DFT results

Within DFT (LDA), HfMnIrRh (space group F-43m) (remark: doubtful: it includes the strain energy of another functional's geometry) is found to have an energy of formation of -0.46 eV per atom.
Rb₃AgH₄ (space group Imm2) was studied in DFT (r2SCAN), where its energy of formation equals -0.15 eV per atom.
Sr₄N₂FBr (space group R-3m) was studied in DFT-PBEsol, where its energy of formation equals -1.68 eV per atom.
Within optPBE-vdW, Cr₃Fe (space group P6₃/mmc) (remark: doubtful: it includes the strain energy of another functional's geometry) is found to have an energy of formation of 0.31 eV per atom.
Y₅NiS₄ (space group I4/m) was studied in DFT-PBEsol, where its energy of formation equals -1.78 eV per atom.
Within TM, cubic perovskite SrNbO3 (space group Pm-3m) is found to have an energy of formation of -2.95 eV per atom.
Mn₂AlGa (space group P4/mmm) was studied in RPA@PBEsol (remark: doubtful: it includes the strain energy of another functional's geometry), where its energy of formation equals -0.15 eV per atom.
Within hybrid DFT (HSE06), Ca2PdGa3Al4 (space group P-4m2) is found to have an energy of formation of -0.49 eV per atom.